Simulation summary

At the r2SCAN meta-GGA level, Ar diffusion along the coincidence interface of Ru(0001) with Ti-terminated TiN(111) (matched at 16:13 surface cells, rotated by 13.9°, TiN strained by 0.3% and 0.3%) (remark: this method missed its lab check; an idealized interface) shows an energy difference between substitutional Ar and the most stable state of Ar there of 0.18 eV and a relative stability of the Ar_Ru–V_Ru pair (energy above the most stable Ar state there) of 0.00 eV.